Calculated properties

When HfSnGe2O8 (Cmm2) (-1.2% (010) biaxial strain) is calculated with PBEsol, the mean atomic volume is 10.6 Å³/atom.